Computed values

r²SCAN+rVV10 predicts that InSeS (P21/c) (T = 600 K) has a wavenumber below which modes carry 50% of the heat in a polycrystal with 100 nm grains of 38 cm⁻¹ and a wavenumber below which modes carry 90% of the heat in a polycrystal with 100 nm grains of 98 cm⁻¹.

r2SCAN predicts that ordered LiGa0.5Al0.5Se2 (I-4) (T = 300 K) has a wavenumber below which modes carry 50% of the heat in a polycrystal with 100 nm grains of 53 cm⁻¹ and a wavenumber below which modes carry 90% of the heat in a polycrystal with 100 nm grains of 109 cm⁻¹.

r2SCAN predicts that Na4PbGe2S6 (C2) (T = 300 K) has a wavenumber below which modes carry 50% of the heat in a polycrystal with 100 nm grains of 37 cm⁻¹ and a wavenumber below which modes carry 90% of the heat in a polycrystal with 100 nm grains of 184 cm⁻¹.

r2SCAN gives YMgScS4 (Imma) (T = 300 K) a wavenumber below which modes carry 50% of the heat in a polycrystal with 100 nm grains of 69 cm⁻¹ and a wavenumber below which modes carry 90% of the heat in a polycrystal with 100 nm grains of 225 cm⁻¹.

r²SCAN+rVV10 gives AlSiTe3 (P-31m) (at 300 K) a wavenumber below which modes carry 50% of the heat in a polycrystal with 100 nm grains of 56 cm⁻¹ and a wavenumber below which modes carry 90% of the heat in a polycrystal with 100 nm grains of 89 cm⁻¹.

r2SCAN predicts that RbAuO2 (Cmcm) (T = 600 K) has a wavenumber below which modes carry 50% of the heat in a polycrystal with 100 nm grains of 130 cm⁻¹ and a wavenumber below which modes carry 90% of the heat in a polycrystal with 100 nm grains of 250 cm⁻¹.

r²SCAN+rVV10 predicts that Ba2GaAsO (P21/m) (T = 300 K) has a wavenumber below which modes carry 50% of the heat in a polycrystal with 100 nm grains of 49 cm⁻¹ and a wavenumber below which modes carry 90% of the heat in a polycrystal with 100 nm grains of 124 cm⁻¹.

r2SCAN predicts that Sc3BO6 (Cmc21) (at 600 K) has a wavenumber below which modes carry 50% of the heat in a polycrystal with 100 nm grains of 104 cm⁻¹ and a wavenumber below which modes carry 90% of the heat in a polycrystal with 100 nm grains of 453 cm⁻¹.

r²SCAN+U gives ZnGaCrO4 (Imma) (T = 600 K) a wavenumber below which modes carry 50% of the heat in a polycrystal with 100 nm grains of 95 cm⁻¹ and a wavenumber below which modes carry 90% of the heat in a polycrystal with 100 nm grains of 255 cm⁻¹.

r2SCAN gives InAlTeO6 (P-31c) (T = 300 K) a wavenumber below which modes carry 50% of the heat in a polycrystal with 100 nm grains of 106 cm⁻¹ and a wavenumber below which modes carry 90% of the heat in a polycrystal with 100 nm grains of 282 cm⁻¹.

r2SCAN gives Ba3Si2B6O16 (P-1) (T = 300 K) a wavenumber below which modes carry 50% of the heat in a polycrystal with 100 nm grains of 79 cm⁻¹ and a wavenumber below which modes carry 90% of the heat in a polycrystal with 100 nm grains of 351 cm⁻¹.

r2SCAN gives SrCu2O3 (Cmmm) (T = 300 K) a wavenumber below which modes carry 50% of the heat in a polycrystal with 100 nm grains of 103 cm⁻¹ and a wavenumber below which modes carry 90% of the heat in a polycrystal with 100 nm grains of 273 cm⁻¹.

r2SCAN gives YMnS3 (Pnma) (T = 300 K) a wavenumber below which modes carry 50% of the heat in a polycrystal with 100 nm grains of 64 cm⁻¹ and a wavenumber below which modes carry 90% of the heat in a polycrystal with 100 nm grains of 227 cm⁻¹.

r²SCAN+rVV10 gives Pb3Bi2S6 (C2/m) (T = 300 K) a wavenumber below which modes carry 50% of the heat in a polycrystal with 100 nm grains of 35 cm⁻¹ and a wavenumber below which modes carry 90% of the heat in a polycrystal with 100 nm grains of 144 cm⁻¹.

r2SCAN gives Sr3MnN3 (Cmcm) (T = 600 K) a wavenumber below which modes carry 50% of the heat in a polycrystal with 100 nm grains of 69 cm⁻¹ and a wavenumber below which modes carry 90% of the heat in a polycrystal with 100 nm grains of 237 cm⁻¹.

r2SCAN gives Na4TlIn3O8 (R-3m) (at 300 K) a wavenumber below which modes carry 50% of the heat in a polycrystal with 100 nm grains of 83 cm⁻¹ and a wavenumber below which modes carry 90% of the heat in a polycrystal with 100 nm grains of 221 cm⁻¹.